DFT results

DFT (LDA) run on (100)-oriented ramsdellite manganese dioxide surface (Pnma), 9.0 Å slab (remark: not the ground state) finished: mean nearest-neighbour distance = 1.813 Å, extent of the slab's atomic coordinates along the surface normal = 8.380 Å, minimum distance between any two atoms = 1.784 Å
PBEsol0 run on stranskiite (CuZn₂As₂O₈), (001) surface plane, 18.8 Å slab finished: VBM depth below vacuum = 9.3 eV
rev-vdW-DF2 run on orthorhombic AlOCl (aluminum oxychloride) (Pmmn), 2D form, layer count 1 finished: VBM depth below vacuum = 8.0 eV
HSE06@PBE run on Janus SnSSe, 2D form, layer count 1 (remark: doubtful) finished: conduction band minimum below the vacuum level = 5.2 eV